Computed values

Formula & System & Functional & Energy of cleavage [J m⁻²] \\
\hline
2H-tungsten ditelluride & isolated sheet, 4-layer & rVV10 & 0.48 \\